First-principles data

(Dy, Ta) co-doped rutile TiO₂ with 1 Dy and 1 Ta on Ti sites in 8 formula units, lowest arrangement found, stress-free, space group Cm, the ideal rutile cell's axes a ≤ b, single domain at 0 K and fixed strain | r2SCAN+rVV10 with PBEsol's Born charges and ε∞ (remark: this method missed its lab check; a very soft mode makes the permittivity uncertain along one axis; the cell is polar, so this may be a frozen ferroelectric's response; undoped rutile TiO2 comes out much too soft) | directionally averaged static relative permittivity εr 186 | static dielectric constant along a 230 | static permittivity εb 230 | static permittivity εc 99.7